compound & symmetry & system & functional & result \\
\hline
spinel Lu$_{2}$MgSe$_{4}$ & - & - & r²SCAN+rVV10 & c$_{V}$(298 K) 0.241 J/g·K \\
Sr$_{5}$P$_{4}$ & Cmce, orthorhombic & electrons in the conduction band & HSE06+SOC & Seebeck coefficient at 300 K and a carrier concentration of 1e+18 cm⁻³ -696 μV/K; Seebeck coefficient at 300 K and a carrier concentration of 1e+19 cm⁻³ -498 μV/K; Seebeck coefficient at 300 K and a carrier concentration of 1e+20 cm⁻³ -303 μV/K; Seebeck coefficient at 300 K and a carrier concentration of 1e+21 cm⁻³ -122 μV/K \\